Calculated properties

According to DD-PBE0 on HSE06 geometries, the carbon–lanthanum complex (C$_{O}$–La$_{Hf}$) in baddeleyite-type hafnia (charge +2, spin 1/2, on the O site with 3 Hf at a mean 2.08 Å, about C1 symmetry, nucleus: Hf with 7 O at 2.04 to 2.26 Å and 1 C at 2.47 Å, 2.47 Å from the atom with the most spin) (remark: the isotropic part lacks core polarization) has a ¹⁷⁷Hf isotropic hyperfine parameter a$_{iso}$ of -9.61 MHz and a ¹⁷⁷Hf dipolar HFC A$_{dip}$ (A∥ = A$_{iso}$ + 2A_dip) of 1.73 MHz.

According to DFT (r2SCAN), C on As's site next to Si on B's site in cubic BAs (space group F-43m) (charge 0, C3v symmetry, local vibrational mode: the 2nd highest of 9, 2-fold degenerate) (remark: may lie within the host's longitudinal optical band) has a harmonic frequency of 746 1/cm and a harmonic wavenumber for a supercell of 64 lattice sites with single-k-point sampling of 767 1/cm.

According to DFT (r2SCAN), the phosphorus–phosphorus complex (P$_{Ge}$–P$_{Si}$) in zinc-blende Si$_{0.5}$Ge$_{0.5}$ (an ordered alloy, charge +1, C3v symmetry, atom: the defect's P nearest to Ge, with 3 Ge and 1 P as neighbours) has an on-site IFC along the stiffest principal axis (rest of the lattice fixed) of 11.5 eV/Å², an on-site force constant along the intermediate principal axis (all other atoms fixed) of 11.5 eV/Å² and a smallest eigenvalue of the on-site force-constant matrix with all other atoms held fixed of 5.06 eV/Å².

At the ωB97M-V//ωB97X-D3(BJ) level, the post-reaction complex of the ligand exchange MoI$_{4}$ + Zn(C$_{2}$H$_{5}$)$_{2}$ → Mo(C$_{2}$H$_{5}$)I$_{3}$ + Zn(C$_{2}$H$_{5}$)I in the gas phase (S = 1) (remark: not checked against measurements) shows a relative enthalpy ΔH at 298 K (isolated reactants taken as zero) of -147.2 kJ mol⁻¹.

According to r2SCAN on HSE06 geometries, the fluorine–sulfur complex (F$_{O}$–S$_{O}$) in α-quartz silica (charge 0, spin 1/2, about C1 symmetry, nucleus: F with 1 Si at 1.58 Å, part of the defect, 2.88 Å from the atom with the most spin) (remark: this charge is never the stable one) has a site spin magnetisation (Voronoi-cell integration) of 0.001 electrons.

At the B3LYP-D4/C-PCM level, the aqueous cleavage of the Si-H bond of Si(SiH3)F2-H (a cluster model of silicon) by HF2⁻ with NH4⁺ (3 further explicit waters, etchant at 1 mol/L, its parts already together, associative path) (remark: this method missed its lab check) shows an increase in Gibbs energy at 25 °C across the pair of points setting the barrier in ωB97M-V of 52.3 kJ mol⁻¹.

According to ωB97M-V//r2SCAN+rVV10, the etch step (*Ge)2(*GeH)Ge(SH) + HF(g) + H2O(g) → (*Ge)2(*GeH)GeF + H2O(g) + H2S(g) (HF replacing SH, with H2O as the proton's relay) on SH/H-terminated Ge(100)-(2×1), one SH and one H per dimer, with the SH groups all on one side of the row (site Ge starting with bonds to S at 2.26 Å and to Ge at 2.45, 2.46, 2.50 Å, 1.28 nm² cell) (remark: r2SCAN+rVV10 missed its lab check on barriers) has an activation energy E$_{a}$, referenced to the adsorbed state of 1.35 eV, an E$_{TS}$ relative to the separated reactants of 0.29 eV, a reverse activation energy from the adsorbed products of 0.32 eV and a maximum energy climb along the path through desorption, from any state to a later one of 1.35 eV.

At the r2SCAN+rVV10 level, polar o-HfO$_{2}$ with 12.5% of the cations replaced by Ti (film orientation (111), biaxial strain +2%, one Hf$_{28}$Ti$_{4}$O$_{64}$ SQS, switching path: uniform, polar ↔ spacer layer swap) (remark: not checked against measurements) shows an energy barrier to polarisation reversal, ΔE$_{b}$ of 28.4 meV per formula unit, an energy of the polarization-reversed state with respect to the starting state, for a fixed dopant arrangement of -1.9 meV per formula unit, a P$_{sp}$ (half the switching charge along c) of 41.6 μC/cm2 and a spontaneous polarisation normal to the film surface, P$_{s}$,⊥ of 23.8 μC/cm2.

According to optB88-vdW//rev-vdW-DF2, CuH adsorbed on Al/Cu-terminated η2-CuAl (001) (b < c < a axis convention) (remark: the same calculation in rev-vdW-DF2 missed its lab check) has an energy of formation from Cu(s) and H$_{2}$(g) of -0.22 eV.

According to DFT-PBEsol, a perfect crystal of C11b WSi2 (strained along the (112) normal at 0 K, transverse cell clamped, shear-free, in the smallest cell so no slip can occur) (remark: not checked against measurements) has a theoretical tensile strength (peak normal stress) of 36.4 GPa.

According to LDA on r2SCAN+rVV10 geometries, an unsupported 6-cation-layer ZrO$_{2}$ (001) slab cleaved from the monoclinic P21/c phase (2×1 supercell, non-passivated, 2 Sc_Zr and 1 V_O in each 54 Å² cell, dopants placed in the outermost cation layer) (remark: not checked against measurements) has a ΔE$_{sol}$ for host + bixbyite Sc$_{2}$O$_{3}$ → Sc-doped host + monoclinic ZrO$_{2}$ of -0.100 eV per Sc and a Δ(E$_{vac}$,near − E$_{vac}$,far) on doping (faces near to and far from the dopants) of -0.68 eV.

According to RPBE//rev-vdW-DF2, the reaction CHCH(CH)O* → CHCHO* + CH* on Rh(100) has a forward barrier E$_{a}$,fwd, referenced to the adsorbed reactant of 0.52 eV.

At the HISS level, interstitial O near the interface of amorphous HfO2 on amorphous InGaZnO4 (0.8 Å into the amorphous InGaZnO4 from interface 2, bonded to 1 Hf + 1 In + 1 O at charge +1, bonded to 1 Ga + 2 Hf at charge -2, Fermi level at the VBM of amorphous InGaZnO4, against O2 molecules) (remark: one site in one model; not checked against measurements) shows an E^f (q = +1) of -1.92 eV and an E^f (q = 0) of 0.11 eV.

According to PBEsol ΔSCF on r2SCAN+rVV10 geometries, a C atom (bonded to 3 H and C) of intact adsorbed BuPO3H2 on O(2×2)/Ru(0001) surface with hcp-site O at 1/4 ML coverage (coverage = 0.57/nm2) (remark: its lab check passed, but had no case like this) has a binding energy of the C 1s photoemission line (zero at the Fermi level, calibrated using one measured line) of 284.06 eV.

At the DFT (r2SCAN) level, a near-interface N dangling bond with mixed back bonds (two Si, one Ga) for Si$_{3}$N$_{4}$ on polar-oriented GaN (interface 1 between GaN (Ga face, (0001)) and amorphous Si$_{3}$N$_{4}$, 1.3 Å into the Si$_{3}$N$_{4}$) (remark: one site in one model; shallow levels aren't counted; the carrier is trapped on other atoms nearby) shows a stable charge state at the VBM of GaN of 1 e and a charge state with the lowest formation energy for E$_{F}$ at the CBM of GaN of -1 e.

According to PBE0-D3(BJ)//ωB97X-D3(BJ), the gas-phase dissociative electron attachment e⁻ + Ga(NH2)(NHtBu)2 → Ga(NHtBu)2 + NH2⁻ (remark: not checked against measurements) has a thermodynamic threshold energy at 0 K of 3.08 eV.

According to DFT-PBEsol, Al substituting for Si at the (114)[1-10] symmetric tilt grain boundary in C11b MoSi2 (one solute atom per 0.81 nm²) (remark: not checked against measurements) has a ΔE$_{seg}$ for the lowest-energy segregation site, bulk MoSi$_{2}$ substitutional reference (negative = attractive) of -0.11 eV.

According to DFT-PBEsol, the band of the antisymmetric Si-C stretch of CH3 bonded to Si (mixed with the rock of CH3 bonded to Si; the lower in wavenumber of 2 such; 2 modes per cell) at the reacting site after the step SiMe3Cl → SiMe3* + Cl* on bare TiN(100) (1.2 nm² cell) (remark: such values missed their lab check in r2SCAN+rVV10; the product may have lower forms) has an intensity-weighted average harmonic wavenumber of 648 1/cm.

According to DFT (r2SCAN), germanium at the Σ3 (112)[1-10] symmetric tilt grain boundary in fcc copper (one segregated atom for every 0.63 nm² of boundary) (remark: this method missed its lab check) has an energy change on moving the solute from a substitutional site in bulk Cu to the most stable segregation site of -0.11 eV.

At the rev-vdW-DF2 level, the band of the symmetric Si-C stretch of CH3 bonded to Si (one mode per cell) at the reacting site after the step SiMe3(NMe2) → SiMe3* + NMe2* on ZrO$_{2}$(-111) (monoclinic, clean surface) (cell covering 1.3 square nanometres) (remark: the product may have lower forms) shows a ⟨d⟩ of the stretching bonds of 1.878 angstrom.

According to r2SCAN with semicore states, a Zn atom (bonded to 4 O at 1.92 to 2.01 Å) in non-crystalline In–Ga–Zn oxide with [In]:[Ga]:[Zn] = 5:1:6 (quenched sample no. 6, free of defects) (remark: such values missed their lab check; a learned potential made the glass) has a zinc-67 quadrupolar coupling C_Q of 31.5 MHz.

At the RPBE ΔSCF on r2SCAN+rVV10 geometries level, an O atom (in Cl4MoO; bonded to Mo, and to Ta of the surface) of reacted MoOCl4 (split into Cl4Mo (on N and Ta) and O (on Ta)) on clean c-TaN(100) with a distorted structure (coverage = 0.65/nm2) (remark: its lab check passed, but had no case like this; the thin slab distorts; the surface is metastable, as it has a lower form; the slab is probably too thin, so it may be 0.4 eV off; other products may be lower) shows a binding energy of the O 1s photoemission line (zero at the Fermi level, calibrated using one measured line) of 530.24 eV.

According to LAK on r2SCAN geometries, an O atom (bonded to 3 In and 1 Zn; 3.46 Å from the defect) at interstitial H (charge -1; as H on metal; nearest metals Zn at 1.8 Å, In at 1.9 Å, Zn at 2.3 Å, Zn at 2.9 Å and In at 3.5 Å) in non-crystalline In-Zn oxide of metal composition In:Zn = 2:1 (remark: such values missed their lab check; a learned potential made the glass; usually not the lowest form at this charge) has a C_Q(¹⁷O) of 1.34 MHz.

According to DD-RSH-CAM, Co on B's site in Al7BN8 (space group Cm) (an ordered alloy) (remark: this method missed its lab check on levels) has a zero-phonon transition energy for electron capture by the q = 0 defect of 3.95 eV, a Franck–Condon shift for electron capture at charge 0 of 0.81 eV, a ⟨ħω⟩ (e⁻ capture, initial q = 0) of 89 meV, a lower bound on the Huang–Rhys factor S for electron capture in charge state 0 of 9.1, a classical barrier height E$_{b}$ for radiationless electron capture at defect charge 0 of 3.06 eV and a peak emission energy E$_{em}$ for electron capture at charge 0 (if radiative) of 3.14 eV.

At the TASK on r2SCAN geometries level, Ta-doped α-Ga$_{2}$O$_{3}$ (R-3c) with 6.25% of the Ga sites substituted (2.6×10²¹ cm⁻³) (neutral dopants arranged periodically, fixed undoped r2SCAN cell, without spin-orbit interaction) (remark: the same calculation in HSE06 missed its lab check; dopant states pin the Fermi level, so the carrier count is an estimate) shows a calculated doping-induced band gap change between the host-like band edges of 0.245 eV.

According to DFT (r2SCAN), La migration by the vacancy mechanism in Ta2C (space group P-3m1) (on Ta's site, paired with a vacancy of Ta, rich limits set by the pure elements or spontaneous vacancies, ignoring other compounds) (remark: this method missed its lab check; diffusion in real samples may be far faster) has an activation energy of diffusion with equilibrium vacancies, Ta-rich of 7.52 eV and an activation energy of diffusion with equilibrium vacancies, C-rich of 6.42 eV.

At the r2SCAN with semicore states level, an O atom (bonded to 2 In and 2 Zn at 1.88 to 2.30 Å) in non-crystalline In-Zn oxide of metal composition In:Zn = 1:5 (quenched sample no. 3, free of defects) (remark: such values missed their lab check; a learned potential made the glass) shows a C_Q(¹⁷O) of -2.12 MHz.

According to LAK on r2SCAN geometries, an O atom (neighbours Ga at 1.87 Å (which has 4 O), In at 2.09 Å (4 O), In at 2.15 Å (5 O); 2.56 Å from the defect) at an O vacancy with one H 3.0 Å away (charge 0; as H on metal; the missing O was bonded to 2 In, 1 Ga and 1 Zn; the metals nearest to the vacant site are In at 1.9 Å, In at 2.0 Å, In at 2.6 Å, In at 2.9 Å and In at 3.4 Å) in amorphous In-Ga-Zn oxide (In:Ga:Zn = 2:3:1) (remark: not checked against measurements; a learned potential made the glass; the structure isn't a minimum in HSE06; this form is never the stable one in HSE06) has a ¹⁷O Fermi contact term of -63.5 MHz, a ¹⁷O hyperfine principal value (smallest in magnitude) of -50.0 MHz, a ¹⁷O hyperfine principal value (intermediate in magnitude) of -50.3 MHz and a ¹⁷O hyperfine coupling A$_{zz}$ (largest-magnitude principal value) of -90.3 MHz.

According to rev-vdW-DF2, a 4-layer stack of GaS in AbbA BccB CaaC BccB stacking (sites lettered from the bottom, anions in capitals) (remark: not checked against measurements; this method probably binds layers somewhat too strongly) has an interlayer E$_{bind}$ (per interface) of 15.89 meV/Å^2.

According to hybrid DFT (HSE06), the beryllium–vacancy complex (Be$_{Ga}$–Vac$_{O}$) in β-gallium(III) oxide (Ga site with 6 O neighbours at a mean 2.00 Å and O site with 3 Ga neighbours at a mean 1.87 Å, magnetic moment 1 μ_B at q = 0 and 0 μ_B at q = -1, metastable configuration at q = 0) (remark: one charge is never the lowest (negative U); such values missed their lab check) has a Franck–Condon shift d$_{FC}$ in charge state 0, from the geometry of charge state -1 of 1.25 eV, a Huang–Rhys factor on the q = 0 potential energy surface, starting from the q = -1 structure of 39, an effective harmonic phonon energy of the q = 0 potential energy curve in the 0/-1 configuration coordinate diagram of 27 meV, a Franck–Condon shift d$_{FC}$ in charge state -1, from the geometry of charge state 0 of 1.41 eV, a Huang–Rhys factor on the q = -1 potential energy surface, starting from the q = 0 structure of 37 and an effective harmonic phonon energy of the q = -1 potential energy curve in the 0/-1 configuration coordinate diagram of 34 meV.

At the PBEsol ΔSCF on r2SCAN+rVV10 geometries level, a C atom (in C6H18N3Ti; bonded to 3 H and N; C-N 1.48 Å) of the adsorbed product of the step Ti(NMe2)4 → Ti(NMe2)3* + NMe2* on bare Si(100), with buckled dimers (p(2×2)) (coverage 0.85 per nm²) (remark: not checked against measurements; the product may have lower forms) shows a core-level C 1s binding-energy shift relative to C bonded to 3 H and N in gaseous Ti(NMe2)4, a mean over 8 such atoms of 0.29 eV.

According to hybrid DFT (HSE06), an O vacancy with added H near the interface of SiO2 on the polar faces of 4H-SiC (5.0 Å into the amorphous SiO2 from interface 1, the Si face, (0001), of 4H-SiC against SiO2) (remark: one site in one model; this method missed its lab check) has a Fermi contact coupling of 29Si at the atom carrying the most spin, charge state 0 of -1116.4 MHz.